First-principles data

| compound | system | theory | remark | core-level Ga 2p3/2 binding-energy shift (relative to the substrate's own line) [eV] |
|---|---|---|---|---|
| am-InGaZnO4 with a surface OH concentration of 6.9 per nm² | surface Ga atom (bonded to 4 O, and to N of the adsorbate; 2.3 Å below the adsorbate-free surface's top heavy atom) beside intact adsorbed aniline, coverage = 0.86/nm2 | PBEsol ΔSCF on r2SCAN+rVV10 geometries | its lab check passed, but had no case like this; one small patch, and a learned potential made the glass; the surface is metastable, as it has a lower form | 0.46 |